Compound & Symmetry & System & Functional & Remark & Result \\
\hline
gas-phase dissociation VH(OEt)3⁺ (rearranged) → V(OEt)3⁺ + H & - & - & ωB97M-V//ωB97X-D3(BJ) & not checked against measurements & dissociation energy at 0 K 2.62 eV \\
bare NiSi(010), in the setting Pnma, whose b is the shortest axis & - & intact adsorbed Sn(NMe2)4, coverage 0.44 per nm² & r2SCAN on r2SCAN+rVV10 geometries & the thin slab distorts; the surface is metastable, as it has a lower form; at best metastable, as a reacted form is lower & work function with the adsorbate 4.40 eV \\
hydroxylated m-HfO$_2$(001) slab carrying 7.6 bridging OH groups per square nanometre & - & reaction O-TaCl4* + H2O → O-TaCl3(OH)* + HCl (co-reactant's ligand exchange; following O-H* + TaCl5 → O-TaCl4* + HCl; the grafted Ta is bonded to two O of the surface), in-plane supercell area of 1.06 nm² & HSE06-D3(BJ)//r2SCAN+rVV10 & not checked against measurements; other bonds change too & reaction energy (from the separated reactants to the separated products) 0.32 eV \\
bare Nb(110) & - & ordered monolayer of the phosphonic acid C6H7O3P (R-PO(OH)2 → RPO3H* + ½ H2, R = phenyl), 4.34 molecules per nm², 2 per cell & rev-vdW-DF2 & this kind of calculation missed its lab check; such tilts were far too large & mean tilt of the tails from the surface normal 24.5 degrees \\
Mo(PF$_3$)$_3$ adsorbed on the (110) facet of tetragonal-phase MoSi$_2$ terminated by molybdenum and silicon & - & - & rev-vdW-DF2 & a ligand is bound by another atom than usual & net Bader charge on the adsorbate -0.59 e; work function change on adsorption (one adsorbate per 1.61 nm²) 0.60 eV; highest harmonic wavenumber of the adsorbate 806 cm-1 \\
ordinary Ge–Ge bond with 2 extra H atoms near the GeO$_2$/Ge(001) interface, with the GeO$_2$ nitrided & - & 1.1 Å from interface 2 on the Ge side & HISS & one site in one model; one charge is only metastable; the passivant doesn't stay bonded at the defect; its depth differs with its charge; the same calculation in HSE06 missed its lab check & transition level above valence band of Ge (+4/+3) -0.20 eV; transition level above valence band of Ge (+4/+2) -1.35 eV; transition level above valence band of Ge (+3/+2) -2.51 eV \\
hafnium zirconate (HfZrO$_4$) & Pc, no. 7 & Si$_\text{Hf}$–V$_\text{O}$ pair, polar orthorhombic phase, Hf and Zr in alternate (001) planes, charge -1, spin 1/2, on the O site with 2 Hf and 1 Zr at a mean 2.11 Å, about C1 symmetry, nucleus: Hf with 6 O at 2.01 to 2.28 Å, 3.29 Å from the atom with the most spin & PBEsol on HSE06 geometries & the isotropic part lacks core polarization & isotropic ¹⁷⁷Hf hyperfine coupling a 22.5 MHz; axial ¹⁷⁷Hf hyperfine coupling b (A∥ = a + 2b) 2.74 MHz \\
reaction Pt(PF3)* → Pt* + PF3* on Si-terminated PtSi(011) (axes b < a < c) precovered with 12.7 Pt per nm² & - & in-plane cell area 1.58 nm² & harmonic transition-state theory on optB88-vdW//rev-vdW-DF2 & the same calculation in rev-vdW-DF2 missed its lab check on clean surfaces' barriers; the surface itself rearranges; the layer rearranges into a lower form than its reference; an adsorbed state may be short-lived; the layer has a lower arrangement that the search missed; the barrier may be far too high, as the path may not begin at the reactant's lowest pose; counts from the reactant's rearranged layer; the top may be too high, as its layer is in a higher form than the reactant's; the layer is metastable; only an estimate, as no saddle converged & log10 of the forward rate constant in s⁻¹ (200 °C) 6.1; log10 of the forward rate constant in s⁻¹ (300 °C) 7.1; log10 of the forward rate constant in s⁻¹ (400 °C) 7.8 \\
a 6-atom Ta cluster on bare rutile TiO2(110) & - & lowest form found, unreacted with the surface & PBEsol & the same calculation in r2SCAN+rVV10 missed its lab check; rests on an intact structure that is metastable against reacting with the surface; the program warned about an electronic state; a cluster came too near its periodic image; depends on the slab's thickness & energy per atom relative to the bulk metal 1.52 eV; binding energy per atom against free atoms (positive if bound) 7.41 eV; energy to split into adsorbed clusters of 4 and 2 atoms 0.71 eV; energy to split into adsorbed clusters of 3 and 3 atoms 2.89 eV \\
low-density amorphous InGaZnO$_4$ (5.24 g/cm³) & - & O atom (of a hydroxyl; neighbours Ga at 1.86 Å (which has 4 O), Ga at 1.93 Å (4 O); H at 0.997 Å; 1.0 Å from the defect) at interstitial H (charge +1; as a hydroxyl; nearest metals Ga at 2.4 Å, Ga at 2.5 Å, Zn at 2.9 Å, Zn at 3.1 Å and Ga at 3.2 Å) & r2SCAN with half a core hole & such values missed their lab check; a learned potential made the glass & shift of the onset of the O K-edge absorption (relative to the same atom without the defect) 1.73 eV; shift of the centroid of the O K-edge absorption (relative to the same atom without the defect) 1.52 eV \\
hydroxylated α-Al$_2$O$_3$ (0001) facet with bridge-bonded OH at a surface concentration of 15.3/nm² & - & C atom (in C7H11NZr; bonded to 3 H and N; one of 2 alike) of the adsorbed product of the step O-H* + O-Zr(C5H5)(NMe2)2* → (O)2Zr(C5H5)(NMe2)* + HNMe2 (earlier: ZrCp(NMe2)3 binds at O-H and loses NMe2 as HNMe2), at a coverage of 0.73/nm² & PBEsol ΔSCF on r2SCAN+rVV10 geometries & its lab check passed, but had no case like this; the product may have lower forms & core-level C 1s binding energy (from the vacuum level of the adsorbate-free surface, calibrated to one measured line) 289.42 eV \\
wurtzite ZnS with 25% Mg on the cation sublattice & - & σ = 0, single SQS configuration, Zn$_{36}$Mg$_{12}$S$_{48}$ & r2SCAN & not checked against measurements & static permittivity perpendicular to c (at fixed strain) 7.76; static permittivity along c (at fixed strain) 8.25; optical permittivity perpendicular to c 4.90; optical permittivity along c 4.99 \\